Crystal	Space group	System	Theory	Result	measured
BiMgO$_{3}$	P2$_{1}$/c, no. 14	CB electrons	HSE06 with spin–orbit coupling	maximum PF/τ at 300 K with a Seebeck coefficient of at least 100 μV/K in magnitude 5.0 ×10¹⁰ W/(m K² s)	-
CaAl4O7	Pmn21	-	HSE06	optical dielectric constant 2.54; optical index n 1.59; optical anisotropy Δn 0.017; electronic zero-frequency reflectivity R(0) 0.053; electronic polarizability volume 12.9 Å³ per formula unit	CaAl4O7 (C2/c): refractive index 1.64 (single crystal, approximate, 0.4% Nd); CaAl4O7 (monoclinic, C2/c): size of the birefringence 0.035 (single crystal, at 589 nm)